First-principles data

Crystal  Space group  System  Method  Remark  Result
CaYS₂(112̄0) surface  #194  9.7 Å thick layer  HSE06  -  density of electronic states g(E) within roughly 0.2 eV on either side of the Fermi level 0.521 states/eV per atom
SrRh₂Ga₂  #129  -  PBEsol  -  density of electronic states g(E) within roughly 0.2 eV on either side of the Fermi level 0.424 states/eV per atom; Hill shear modulus 35.03 GPa; isotropic Young's modulus in the Voigt–Reuss–Hill (VRH) scheme 94.84 GPa; elastic stiffness c11 161.3 GPa; elastic stiffness c12 68.01 GPa; elastic stiffness c13 91.51 GPa
Ca₂NiCuSn₄(010) surface  #38  6.5 Å thick layer  BEEF-vdW  -  density of electronic states g(E) within roughly 0.2 eV on either side of the Fermi level 0.612 states/eV per atom
BaPd₂Au(112̄0) surface  #166  6.9 Å thick layer  HISS  -  density of electronic states g(E) within roughly 0.2 eV on either side of the Fermi level 0.261 states/eV per atom
Ti2NbIn  Fm-3m  -  r2SCAN  -  density of electronic states g(E) within roughly 0.2 eV on either side of the Fermi level 0.846 states/eV per atom; ⟨vF⟩ 3.755 10⁵ m/s
SrMoNiP₂(100) surface  #119  5.8 Å thick layer  PBEsol  -  density of electronic states g(E) within roughly 0.2 eV on either side of the Fermi level 0.769 states/eV per atom
Mn₂Ga₅  -  (100)-oriented slab, thickness of about 9 Å, with substitution of the outermost Ga by Sn  PBEsol  -  density of electronic states g(E) within roughly 0.2 eV on either side of the Fermi level 0.553 states/eV per atom; spin polarization near the Fermi level -1.85 %; largest local magnetic moment (spin contribution) 2.580 μ_B
Hf6PtTe2  P-62m  -  rMS-RPBEl  -  density of electronic states g(E) within roughly 0.2 eV on either side of the Fermi level 0.508 states/eV per atom
Sc₅SeS₅(100) surface  #12  10.9 Å thick layer  r2SCAN  -  density of electronic states g(E) within roughly 0.2 eV on either side of the Fermi level 0.379 states/eV per atom
ThCd₂(101̄1) surface  #191  10.6 Å thick layer  mBEEF  doubtful  density of electronic states g(E) within roughly 0.2 eV on either side of the Fermi level 0.758 states/eV per atom
Ta₂WMn(110) surface  #225  4.4 Å thick layer  PBEsol  -  density of electronic states g(E) within roughly 0.2 eV on either side of the Fermi level 1.260 states/eV per atom
RuIr₂Co(010) surface  #8  4.0 Å thick layer  PBEsol  -  density of electronic states g(E) within roughly 0.2 eV on either side of the Fermi level 1.644 states/eV per atom; spin polarization near the Fermi level -12.65 %; largest local magnetic moment (spin contribution) 1.731 μ_B
Zr₄AlC₂Sb  #187  -  PBEsol  -  density of electronic states g(E) within roughly 0.2 eV on either side of the Fermi level 0.365 states/eV per atom; Hill shear modulus 85.18 GPa; isotropic Young's modulus in the Voigt–Reuss–Hill (VRH) scheme 211.6 GPa; elastic stiffness c11 237.3 GPa; elastic stiffness c12 80.39 GPa; elastic stiffness c13 88.51 GPa
Co(0001) surface  #191  10.4 Å thick layer  WC  -  density of electronic states g(E) within roughly 0.2 eV on either side of the Fermi level 0.865 states/eV per atom; spin polarization near the Fermi level -56.80 %; largest local magnetic moment (spin contribution) 1.976 μ_B
Zr₂SbP(112̄0) surface  #194  7.6 Å thick layer  PBEsol  -  density of electronic states g(E) within roughly 0.2 eV on either side of the Fermi level 0.584 states/eV per atom
Ti₂Pd₂In(100) surface  #127  7.4 Å thick layer  SOGGA  -  density of electronic states g(E) within roughly 0.2 eV on either side of the Fermi level 1.206 states/eV per atom